compound  system  theory  remark  Ti 2p3/2 core-level shift with respect to the substrate line [eV]
bare anatase TiO2(101)  surface Ti atom (bonded to 5 O, and to N of the adsorbate; 0.6 Å below the adsorbate-free surface's top heavy atom) beside intact adsorbed SiMe3(NMe2), coverage 0.86 per nm²  HSE06 ΔSCF on r2SCAN+rVV10 geometries  its lab check passed, but had no case like this; less sure, as electrons probably drifted into a level that the hole pulls down; less sure for a transition metal in a compound  -0.09
fully NH-covered TiN(111), with NH on the N sites that continue the bulk lattice  Ti atom (in C9H21O3Ti; bonded to 3 O, and to N of the surface) of the adsorbed product of the step N-H* + Ti(OiPr)4 → N-Ti(OiPr)3* + iPrOH, adsorbate coverage of 1.08 per nm²  PBEsol ΔSCF on r2SCAN+rVV10 geometries  its lab check passed, but had no case like this; an idealized termination; the product may have lower forms; less sure for a transition metal in a compound  1.18